DFT results

InZrCN, (110) film, about 9 Å thick (on the ordered crystal's own axes), with Tl for the outermost In | DFT-PBE | mean density of states in a window of roughly ±0.2 eV centred on EF 0.375 states/eV per atom
ordered Ga0.2Al0.8, film with its surfaces parallel to the (001) planes, thickness ≈ 12 Å, indexed as {311} in the underlying cubic cell | MS2 (remark: doubtful) | mean density of states in a window of roughly ±0.2 eV centred on EF 0.314 states/eV per atom
Mo [Im-3m], (001) surface, 15.8 Å film | DFT-PBE | mean density of states in a window of roughly ±0.2 eV centred on EF 0.871 states/eV per atom
rocksalt TiC, (001) face, film 17.2 angstroms in thickness | DFT (r2SCAN) | mean density of states in a window of roughly ±0.2 eV centred on EF 0.112 states/eV per atom
NiCu, film with its surfaces parallel to the (001) planes, approx. thickness: 8 Å, orientation: {311} (parent cubic basis), substitution: Ag for outermost Cu | DFT-PBEsol | mean density of states in a window of roughly ±0.2 eV centred on EF 1.020 states/eV per atom | spin polarisation near the Fermi level -58.79 % | largest local spin magnetic moment μ_spin 0.425 Bohr magnetons
orthorhombic Ta2NbGe6 [#21], (001) face, film 13.6 angstroms in thickness | DFT-PBE | mean density of states in a window of roughly ±0.2 eV centred on EF 0.646 states/eV per atom
orthorhombic Sc2Pt3Si2 [#55], (010) face, film 13.0 angstroms in thickness | optB88-vdW | mean density of states in a window of roughly ±0.2 eV centred on EF 0.416 states/eV per atom
Th2Al, film with its surfaces parallel to the (101) planes, ~9 Å thick, outermost Al replaced by In | DFT (r2SCAN) | mean density of states in a window of roughly ±0.2 eV centred on EF 1.069 states/eV per atom
cubic TiNi2Al [#225], (110) face, film 8.3 angstroms in thickness | DFT (LDA) | mean density of states in a window of roughly ±0.2 eV centred on EF 0.758 states/eV per atom
rhombohedral ZrTi2NbN4 [#160], (11-20) face, film 4.6 angstroms in thickness | DFT-PBEsol | mean density of states in a window of roughly ±0.2 eV centred on EF 0.595 states/eV per atom
orthorhombic Fe2Ni [#71], (010) face, film 6.8 angstroms in thickness | DFT-PBEsol | mean density of states in a window of roughly ±0.2 eV centred on EF 1.049 states/eV per atom | spin polarisation near the Fermi level -63.89 % | largest local spin magnetic moment μ_spin 2.811 Bohr magnetons
cubic TaB [#225], (001) face, film 9.2 angstroms in thickness | DFT-PBEsol | mean density of states in a window of roughly ±0.2 eV centred on EF 0.206 states/eV per atom
SnGe3 [P3m1] | PBEsol+D3(BJ) | mean density of states in a window of roughly ±0.2 eV centred on EF 0.089 states/eV per atom
TiAu, (110) film, about 7 Å thick, with Cu for the outermost Au | DFT-PBEsol | mean density of states in a window of roughly ±0.2 eV centred on EF 1.125 states/eV per atom | spin polarisation near the Fermi level 11.80 % | largest local spin magnetic moment μ_spin 0.739 Bohr magnetons
monoclinic CoNiGeSi [#11], (001) face, film 11.7 angstroms in thickness | DFT (LDA) | mean density of states in a window of roughly ±0.2 eV centred on EF 0.496 states/eV per atom
rhombohedral YTaC2 [#166], (10-10) face, film 5.6 angstroms in thickness | DFT (r2SCAN) | mean density of states in a window of roughly ±0.2 eV centred on EF 0.477 states/eV per atom
hexagonal SrAlGe [#187] | PBEsol+SOC | mean density of states in a window of roughly ±0.2 eV centred on EF 0.425 states/eV per atom | mean Fermi velocity ⟨vF⟩ 5.926 10⁵ m/s
orthorhombic CrWB2 [#38], (010) face, film 7.6 angstroms in thickness | DFT-PBE (remark: doubtful) | mean density of states in a window of roughly ±0.2 eV centred on EF 0.742 states/eV per atom
α-WSi2, (001) face, film 7.8 angstroms in thickness | rev-vdW-DF2 | mean density of states in a window of roughly ±0.2 eV centred on EF 0.569 states/eV per atom
PdNi, film with its surfaces parallel to the (100) planes, approx. thickness: 13 Å, orientation: {111} (parent cubic basis), substitution: Au for outermost Pd | DFT-PBE | mean density of states in a window of roughly ±0.2 eV centred on EF 1.375 states/eV per atom | spin polarisation near the Fermi level -73.96 % | largest local spin magnetic moment μ_spin 0.834 Bohr magnetons
HfZr2Se5Te [Cm] | PBE+D3(BJ) (remark: doubtful: the average over energy may be far from the value at the Fermi level itself, and can even change the other way) | mean density of states in a window of roughly ±0.2 eV centred on EF 0.145 states/eV per atom
hexagonal NiFe [#187], (11-20) face, film 6.2 angstroms in thickness | DFT-PBEsol | mean density of states in a window of roughly ±0.2 eV centred on EF 1.055 states/eV per atom | largest local spin magnetic moment μ_spin 2.915 Bohr magnetons
CrFe2, film with its surfaces parallel to the (10-10) planes, approx. thickness: 10 Å, orientation: {211} (parent cubic basis), substitution: Ni for outermost Fe | DFT-PBE (remark: doubtful) | mean density of states in a window of roughly ±0.2 eV centred on EF 1.213 states/eV per atom | spin polarisation near the Fermi level 1.14 % | largest local spin magnetic moment μ_spin 2.109 Bohr magnetons
trigonal PtSeTe [#156], atomically thin sheet, N = 2 layers | optB88-vdW | mean density of states in a window of roughly ±0.2 eV centred on EF 0.219 states/eV per atom
rhombohedral Bi [#166], (0001) face, film 11.6 angstroms in thickness | DFT (LDA) (remark: doubtful) | mean density of states in a window of roughly ±0.2 eV centred on EF 0.090 states/eV per atom
Fe2CoNi [P4/mmm], (110) surface, 8.2 Å film | DFT (LDA) | mean density of states in a window of roughly ±0.2 eV centred on EF 0.883 states/eV per atom | spin polarisation near the Fermi level -64.69 % | largest local spin magnetic moment μ_spin 2.902 Bohr magnetons
L12 LiAl3, (111) face, film 20.9 angstroms in thickness | DFT (r2SCAN) | mean density of states in a window of roughly ±0.2 eV centred on EF 0.370 states/eV per atom
B2 ScAg [Pm-3m], (110) surface, 9.7 Å film | r²SCAN+rVV10 | mean density of states in a window of roughly ±0.2 eV centred on EF 0.971 states/eV per atom
rhombohedral NiPt [#166], (10-10) face, film 6.2 angstroms in thickness | DFT-PBEsol | mean density of states in a window of roughly ±0.2 eV centred on EF 1.671 states/eV per atom | spin polarisation near the Fermi level -54.88 % | largest local spin magnetic moment μ_spin 0.840 Bohr magnetons
lacunar spinel GaTa4Se8, (001) face, film 10.3 angstroms in thickness | DFT-PBE | mean density of states in a window of roughly ±0.2 eV centred on EF 0.357 states/eV per atom
PtSi, film with its surfaces parallel to the (010) planes, ~7 Å thick, outermost Pt replaced by Ti | DFT-PBE | mean density of states in a window of roughly ±0.2 eV centred on EF 0.708 states/eV per atom | spin polarisation near the Fermi level 4.75 % | largest local spin magnetic moment μ_spin 0.128 Bohr magnetons
TaMo3N4 [P-3m1] | DFT (r2SCAN) | mean density of states in a window of roughly ±0.2 eV centred on EF 0.338 states/eV per atom